{"formula": "CO adsorbed on Al/Rh-terminated RhAl(110)", "case": "1.01 nm² cell", "xc": "rev-vdW-DF2", "remark": "a forced packing, past saturation", "electron work function at a surface coverage of 12.9 nm⁻² [eV]": 5.45, "average Bader charge per adsorbate at a coverage of 12.9 nm⁻² [e]": -0.26, "electron work function at a surface coverage of 13.8 nm⁻² [eV]": 5.52, "average Bader charge per adsorbate at a coverage of 13.8 nm⁻² [e]": -0.27, "electron work function at a surface coverage of 15.8 nm⁻² [eV]": 5.57, "average Bader charge per adsorbate at a coverage of 15.8 nm⁻² [e]": -0.29}